{"formula": "Pb4S4SnTe", "sg": "R3m, no. 160", "xc": "r²SCANh", "calculated band gap [eV]": 0.81}